* Zn4TeSe3 [P-43m], interstitial Se: r2SCAN+rVV10 with HSE06 band edges photoluminescence linewidth at 300 K for recombination of a valence-band hole with the defect in charge state -2 0.46 eV
* LaLu0.875Sc0.125O3 [Pnma, orthorhombic], substitutionally disordered alloy: DFT-r2SCAN average Lu–O bond length 2.21 Å, average Sc–O bond length 2.14 Å
* iron monoboride [Cmcm, orthorhombic], B/Fe site exchange, charge: 0: DFT-r2SCAN swap energy ΔE_swap for two nearby atoms 4.44 eV
* Al2Fe3Mn [Cmmm, orthorhombic], (010) face, outermost layer FeAl, subsurface MnFe: DFT-r2SCAN scalar surface stress ½ Tr f (positive if tensile) 1.3 N/m